Simulation summary

- Ge$_{2}$Pd$_{3}$PtSi$_{2}$ [Pm], on the lattice of Pd3NiGe2Si2: DFT (PBE) density of states within about 0.2 eV of the Fermi level 0.294 states/eV per atom